DFT results

GW (G0W0@PBEsol) run on MgZnO2 (space group P-6m2, #187), +0.8% uniaxial strain parallel to [0001] finished: computed E_g = 3.04 eV; vs expt.: Mg0.5Zn0.5O (alloy): band gap = 4.5 eV (film, metastable solid solution)
DFT-r2SCAN run on GeTi3O8 (space group C2/m) finished: transverse elastic wave velocity in the polycrystal = 5.164 km/s, Debye temperature Θ_D from the average sound velocity = 791.2 K
PET-OMAD-S (machine-learned potential) run on SnGe5Si2 (space group R3m, #160), -1.5% (0001) biaxial strain finished: volume = 22.8 Å3/atom
DFT (LDA) run on BaIn4Ge3 (space group P4/mmm, #123) finished: mean density of states in a window of roughly ±0.2 eV centred on E_F = 0.448 states/eV per atom
PET-OMat-S (machine-learned potential) run on NaLaO2 (space group R-3m, #166) finished: volume = 16.5 Å3/atom
DFT-PBEsol run on cubic SrTiO3 (space group Pm-3m, #221) finished: bulk elastic modulus = 186 GPa; vs expt.: bulk modulus = 172.03 GPa (perovskite, cubic, 298 K, isothermal, from single-crystal elastic constants, ultrasonic pulse)
DFT-r2SCAN run on YScGa2O6 (space group P-3m1) finished: density = 5.226 g/cc, mean NN distance = 1.985 Å, length of lattice vector a = 3.404 Å, c-axis length = 11.70 Å, average distance from the Ga site to its 5 nearest neighbors = 1.947 Å
optB88-vdW run on Ga2GeSiO7 (space group Cm) (remark: doubtful) finished: reciprocal of the direction-averaged inverse hole effective mass = 2.145 m0